{"compound": "slab model of the orthorhombic Pca21 ZrO2 (001) surface (free-standing, 6 cation layers)", "system": "P along [001], 1×2 supercell, 2 each of OH⁻ on the (+) polar surface and H⁺ on the (−) polar surface, Zr-site doping with 1 Mg plus 1 O vacancy per 53 Å² supercell, Mg in cation layer 1 counted from the (−) surface", "method": "r2SCAN+rVV10", "remark": "not checked against measurements", "magnesium dissolution energy (rock-salt MgO in, monoclinic ZrO2 out) [eV per Mg]": -0.042}